Q: What does HSE06 + SOC give for electrons in Ba5Hf4S13 [I4/mmm]?
A: The thermopower at 900 K for a doping level of 1e+18 cm⁻³ is -532 μV K⁻¹, the thermopower at 900 K for a doping level of 1e+19 cm⁻³ is -335 μV K⁻¹ and the thermopower at 900 K for a doping level of 1e+20 cm⁻³ is -152 μV K⁻¹.

Task: estimate the HSE06 + SOC result for electron transport in Ag2La2O2SeS [P4mm].
Answer: thermopower at 900 K for a doping level of 1e+18 cm⁻³ -501 μV K⁻¹, thermopower at 900 K for a doping level of 1e+19 cm⁻³ -305 μV K⁻¹ and thermopower at 900 K for a doping level of 1e+20 cm⁻³ -132 μV K⁻¹

Task: estimate the r2SCAN + SOC result for free holes in InBiSr2O6 [P21/c].
Answer: thermopower at 900 K for a doping level of 1e+18 cm⁻³ 840 μV K⁻¹, thermopower at 900 K for a doping level of 1e+19 cm⁻³ 648 μV K⁻¹, thermopower at 900 K for a doping level of 1e+20 cm⁻³ 450 μV K⁻¹ and thermopower at 900 K for a doping level of 1e+21 cm⁻³ 254 μV K⁻¹

Task: estimate the HSE06 + SOC result for holes in Bi3InO7 [C2221].
Answer: thermopower at 900 K for a doping level of 1e+18 cm⁻³ -38 μV K⁻¹, thermopower at 900 K for a doping level of 1e+19 cm⁻³ -25 μV K⁻¹, thermopower at 900 K for a doping level of 1e+20 cm⁻³ 99 μV K⁻¹ and thermopower at 900 K for a doping level of 1e+21 cm⁻³ 198 μV K⁻¹

Q: What does HSE06 + SOC give for free holes in Ta3LaO9 [C2/m]?
A: The thermopower at 900 K for a doping level of 1e+18 cm⁻³ is 803 μV K⁻¹, the thermopower at 900 K for a doping level of 1e+19 cm⁻³ is 605 μV K⁻¹, the thermopower at 900 K for a doping level of 1e+20 cm⁻³ is 407 μV K⁻¹ and the thermopower at 900 K for a doping level of 1e+21 cm⁻³ is 211 μV K⁻¹.

Q: What does HSE06 + SOC give for electrons in β-PbO [Pbcm]?
A: The thermopower at 900 K for a doping level of 1e+18 cm⁻³ is -629 μV K⁻¹, the thermopower at 900 K for a doping level of 1e+19 cm⁻³ is -431 μV K⁻¹, the thermopower at 900 K for a doping level of 1e+20 cm⁻³ is -238 μV K⁻¹ and the thermopower at 900 K for a doping level of 1e+21 cm⁻³ is -81 μV K⁻¹.

Q: What does HSE06 + SOC give for electrons in CaGeO3 [C2/c]?
A: The thermopower at 900 K for a doping level of 1e+18 cm⁻³ is -531 μV K⁻¹, the thermopower at 900 K for a doping level of 1e+19 cm⁻³ is -334 μV K⁻¹ and the thermopower at 900 K for a doping level of 1e+20 cm⁻³ is -153 μV K⁻¹.

Q: What does r2SCAN + SOC give for electron transport in TiBaN2 [P4/nmm] (remark: The undoped crystal's own electrons and holes change the coefficient by 10 μV/K or more up to 10¹⁸ per cm³ at 900 K, and the second set's often at heavier doping and lower temperature too. Those values hang on the gap, and on giving electrons and holes the same relaxation time. r2SCAN usually makes a gap too narrow. HSE06 gives these bands a gap of 1.74 eV)?
A: The thermopower at 900 K for a doping level of 1e+18 cm⁻³ is -455 μV K⁻¹, the thermopower at 900 K for a doping level of 1e+19 cm⁻³ is -356 μV K⁻¹ and the thermopower at 900 K for a doping level of 1e+20 cm⁻³ is -162 μV K⁻¹.

Q: What does HSE06 + SOC give for electron transport in ZrRb2F6 [P-3m1] (remark: The electrons are so heavy that they may hop rather than move in bands, which the calculation assumes)?
A: The thermopower at 900 K for a doping level of 1e+18 cm⁻³ is -851 μV K⁻¹, the thermopower at 900 K for a doping level of 1e+19 cm⁻³ is -652 μV K⁻¹, the thermopower at 900 K for a doping level of 1e+20 cm⁻³ is -454 μV K⁻¹ and the thermopower at 900 K for a doping level of 1e+21 cm⁻³ is -256 μV K⁻¹.

Q: What does HSE06 + SOC give for free holes in Sn5TeS4 [C2/m]?
A: The thermopower at 900 K for a doping level of 1e+18 cm⁻³ is 16 μV K⁻¹, the thermopower at 900 K for a doping level of 1e+19 cm⁻³ is 49 μV K⁻¹ and the thermopower at 900 K for a doping level of 1e+20 cm⁻³ is 121 μV K⁻¹.

Q: What does r2SCAN + SOC give for free holes in TiBa2O4 [I4/mmm]?
A: The thermopower at 900 K for a doping level of 1e+18 cm⁻³ is 806 μV K⁻¹, the thermopower at 900 K for a doping level of 1e+19 cm⁻³ is 608 μV K⁻¹, the thermopower at 900 K for a doping level of 1e+20 cm⁻³ is 410 μV K⁻¹ and the thermopower at 900 K for a doping level of 1e+21 cm⁻³ is 218 μV K⁻¹.

Q: What does r2SCAN + SOC give for free holes in BiCa4SbO [I4mm] (remark: The undoped crystal's own electrons and holes change the coefficient by 10 μV/K or more up to 10¹⁸ per cm³ at 900 K, and the second set's often at heavier doping and lower temperature too. Those values hang on the gap, and on giving electrons and holes the same relaxation time. r2SCAN usually makes a gap too narrow. HSE06 gives these bands a gap of 1.09 eV)?
A: The thermopower at 900 K for a doping level of 1e+18 cm⁻³ is 518 μV K⁻¹, the thermopower at 900 K for a doping level of 1e+19 cm⁻³ is 365 μV K⁻¹, the thermopower at 900 K for a doping level of 1e+20 cm⁻³ is 186 μV K⁻¹ and the thermopower at 900 K for a doping level of 1e+21 cm⁻³ is 58 μV K⁻¹.

Task: estimate the HSE06 + SOC result for electron transport in Li12Na2KCsSi4O16 [I4/m].
Answer: thermopower at 900 K for a doping level of 1e+18 cm⁻³ -556 μV K⁻¹, thermopower at 900 K for a doping level of 1e+19 cm⁻³ -359 μV K⁻¹ and thermopower at 900 K for a doping level of 1e+20 cm⁻³ -174 μV K⁻¹

Q: What does HSE06 + SOC give for electrons in CaCu4As2 [R-3m]?
A: The thermopower at 900 K for a doping level of 1e+18 cm⁻³ is -26 μV K⁻¹, the thermopower at 900 K for a doping level of 1e+19 cm⁻³ is -26 μV K⁻¹, the thermopower at 900 K for a doping level of 1e+20 cm⁻³ is -26 μV K⁻¹ and the thermopower at 900 K for a doping level of 1e+21 cm⁻³ is -21 μV K⁻¹.

Q: What does r2SCAN + SOC give for free holes in HfAg4Te4 [I-42m]?
A: The thermopower at 900 K for a doping level of 1e+18 cm⁻³ is 716 μV K⁻¹, the thermopower at 900 K for a doping level of 1e+19 cm⁻³ is 518 μV K⁻¹, the thermopower at 900 K for a doping level of 1e+20 cm⁻³ is 324 μV K⁻¹ and the thermopower at 900 K for a doping level of 1e+21 cm⁻³ is 153 μV K⁻¹.

Q: What does r2SCAN + SOC give for free holes in ZnSeO3·H2O [P21/c]?
A: The thermopower at 900 K for a doping level of 1e+18 cm⁻³ is 826 μV K⁻¹, the thermopower at 900 K for a doping level of 1e+19 cm⁻³ is 628 μV K⁻¹, the thermopower at 900 K for a doping level of 1e+20 cm⁻³ is 429 μV K⁻¹ and the thermopower at 900 K for a doping level of 1e+21 cm⁻³ is 232 μV K⁻¹.

Q: What does r2SCAN + SOC give for electron transport in Ga2Ag2Te3Se [C2] (remark: The undoped crystal's own electrons and holes change the coefficient by 10 μV/K or more up to 10¹⁸ per cm³ at 900 K, and the second set's often at heavier doping and lower temperature too. Those values hang on the gap, and on giving electrons and holes the same relaxation time. r2SCAN usually makes a gap too narrow. HSE06 gives these bands a gap of 1.11 eV)?
A: The thermopower at 900 K for a doping level of 1e+18 cm⁻³ is -329 μV K⁻¹, the thermopower at 900 K for a doping level of 1e+19 cm⁻³ is -173 μV K⁻¹ and the thermopower at 900 K for a doping level of 1e+20 cm⁻³ is -98 μV K⁻¹.

Task: estimate the r2SCAN + SOC result for free holes in CdHgTe2 [Pmn21] (remark: The undoped crystal's own electrons and holes change the coefficient by 10 μV/K or more up to 10¹⁸ per cm³ at 300 K, up to 10¹⁹ at 600 K and up to 10²⁰ at 900 K, and the second set's often at heavier doping and lower temperature too. Those values, of which some even have their sign reversed, hang on the gap, and on giving electrons and holes the same relaxation time. r2SCAN usually makes a gap too narrow. HSE06 gives these bands a gap of 0.45 eV).
Answer: thermopower at 900 K for a doping level of 1e+18 cm⁻³ -89 μV K⁻¹, thermopower at 900 K for a doping level of 1e+19 cm⁻³ 60 μV K⁻¹, thermopower at 900 K for a doping level of 1e+20 cm⁻³ 211 μV K⁻¹ and thermopower at 900 K for a doping level of 1e+21 cm⁻³ 77 μV K⁻¹

Q: What does r2SCAN + SOC give for free holes in CdMgS2 [R3m]?
A: The thermopower at 900 K for a doping level of 1e+18 cm⁻³ is 745 μV K⁻¹, the thermopower at 900 K for a doping level of 1e+19 cm⁻³ is 547 μV K⁻¹, the thermopower at 900 K for a doping level of 1e+20 cm⁻³ is 350 μV K⁻¹ and the thermopower at 900 K for a doping level of 1e+21 cm⁻³ is 166 μV K⁻¹.

Task: estimate the HSE06 + SOC result for free holes in stibiocolumbite (NbSbO4).
Answer: thermopower at 900 K for a doping level of 1e+18 cm⁻³ 765 μV K⁻¹, thermopower at 900 K for a doping level of 1e+19 cm⁻³ 566 μV K⁻¹, thermopower at 900 K for a doping level of 1e+20 cm⁻³ 368 μV K⁻¹ and thermopower at 900 K for a doping level of 1e+21 cm⁻³ 169 μV K⁻¹

Q: What does HSE06 + SOC give for electron transport in IrGeP [Pmn21]?
A: The thermopower at 900 K for a doping level of 1e+18 cm⁻³ is 93 μV K⁻¹, the thermopower at 900 K for a doping level of 1e+19 cm⁻³ is -219 μV K⁻¹, the thermopower at 900 K for a doping level of 1e+20 cm⁻³ is -265 μV K⁻¹ and the thermopower at 900 K for a doping level of 1e+21 cm⁻³ is -105 μV K⁻¹.

Task: estimate the r2SCAN + SOC result for electrons in ScInSnF6 [P3m1].
Answer: thermopower at 900 K for a doping level of 1e+18 cm⁻³ -733 μV K⁻¹, thermopower at 900 K for a doping level of 1e+19 cm⁻³ -535 μV K⁻¹, thermopower at 900 K for a doping level of 1e+20 cm⁻³ -341 μV K⁻¹ and thermopower at 900 K for a doping level of 1e+21 cm⁻³ -166 μV K⁻¹

Q: What does HSE06 + SOC give for free holes in BiBa4SbO [I4mm]?
A: The thermopower at 900 K for a doping level of 1e+18 cm⁻³ is 387 μV K⁻¹, the thermopower at 900 K for a doping level of 1e+19 cm⁻³ is 320 μV K⁻¹, the thermopower at 900 K for a doping level of 1e+20 cm⁻³ is 147 μV K⁻¹ and the thermopower at 900 K for a doping level of 1e+21 cm⁻³ is 65 μV K⁻¹.

Q: What does HSE06 + SOC give for electrons in hexagonal YGaO3 [P63cm]?
A: The thermopower at 900 K for a doping level of 1e+18 cm⁻³ is -519 μV K⁻¹, the thermopower at 900 K for a doping level of 1e+19 cm⁻³ is -323 μV K⁻¹ and the thermopower at 900 K for a doping level of 1e+20 cm⁻³ is -147 μV K⁻¹.

Q: What does HSE06 + SOC give for free holes in Ta2Sr2O7 [Cmcm]?
A: The thermopower at 900 K for a doping level of 1e+18 cm⁻³ is 811 μV K⁻¹, the thermopower at 900 K for a doping level of 1e+19 cm⁻³ is 613 μV K⁻¹, the thermopower at 900 K for a doping level of 1e+20 cm⁻³ is 415 μV K⁻¹ and the thermopower at 900 K for a doping level of 1e+21 cm⁻³ is 223 μV K⁻¹.

Task: estimate the HSE06 + SOC result for free holes in tetragonal CsN3 [I4/mcm].
Answer: thermopower at 900 K for a doping level of 1e+18 cm⁻³ 897 μV K⁻¹, thermopower at 900 K for a doping level of 1e+19 cm⁻³ 698 μV K⁻¹, thermopower at 900 K for a doping level of 1e+20 cm⁻³ 500 μV K⁻¹ and thermopower at 900 K for a doping level of 1e+21 cm⁻³ 302 μV K⁻¹

Task: estimate the r2SCAN + SOC result for holes in MgPSeS2 [C2/m].
Answer: thermopower at 900 K for a doping level of 1e+18 cm⁻³ 744 μV K⁻¹, thermopower at 900 K for a doping level of 1e+19 cm⁻³ 546 μV K⁻¹, thermopower at 900 K for a doping level of 1e+20 cm⁻³ 348 μV K⁻¹ and thermopower at 900 K for a doping level of 1e+21 cm⁻³ 160 μV K⁻¹

Task: estimate the r2SCAN + SOC result for electron transport in LiSiBO4 [I-4].
Answer: thermopower at 900 K for a doping level of 1e+18 cm⁻³ -565 μV K⁻¹, thermopower at 900 K for a doping level of 1e+19 cm⁻³ -368 μV K⁻¹ and thermopower at 900 K for a doping level of 1e+20 cm⁻³ -181 μV K⁻¹

Q: What does HSE06 + SOC give for electrons in Rb2GeSi3O9 [P63/m]?
A: The thermopower at 900 K for a doping level of 1e+18 cm⁻³ is -531 μV K⁻¹, the thermopower at 900 K for a doping level of 1e+19 cm⁻³ is -334 μV K⁻¹ and the thermopower at 900 K for a doping level of 1e+20 cm⁻³ is -154 μV K⁻¹.

Q: What does r2SCAN + SOC give for electrons in C2H2BrN3Zn [P21/c]?
A: The thermopower at 900 K for a doping level of 1e+18 cm⁻³ is -778 μV K⁻¹, the thermopower at 900 K for a doping level of 1e+19 cm⁻³ is -580 μV K⁻¹, the thermopower at 900 K for a doping level of 1e+20 cm⁻³ is -381 μV K⁻¹ and the thermopower at 900 K for a doping level of 1e+21 cm⁻³ is -180 μV K⁻¹.

Q: What does r2SCAN + SOC give for free holes in TaKB2O6 [Pmn21]?
A: The thermopower at 900 K for a doping level of 1e+18 cm⁻³ is 801 μV K⁻¹, the thermopower at 900 K for a doping level of 1e+19 cm⁻³ is 603 μV K⁻¹, the thermopower at 900 K for a doping level of 1e+20 cm⁻³ is 404 μV K⁻¹ and the thermopower at 900 K for a doping level of 1e+21 cm⁻³ is 205 μV K⁻¹.

Q: What does r2SCAN + SOC give for free holes in Cd2Mg2TeSe3 [C2]?
A: The thermopower at 900 K for a doping level of 1e+18 cm⁻³ is 718 μV K⁻¹, the thermopower at 900 K for a doping level of 1e+19 cm⁻³ is 520 μV K⁻¹, the thermopower at 900 K for a doping level of 1e+20 cm⁻³ is 325 μV K⁻¹ and the thermopower at 900 K for a doping level of 1e+21 cm⁻³ is 149 μV K⁻¹.